DFT results

compound & symmetry & system & theory & result \\
\hline
ZrAgAuIn & F-43m & - & DFT (r2SCAN) & reflectance dip wavelength 650 nm; reflectance R(λ_dip) 46 % \\
CaPdNpSe3 & P2_1/m & 237Np Mössbauer spectrum & DFT (r2SCAN) & chemical isomer shift of neptunium with respect to NpAl2 15 mm/s \\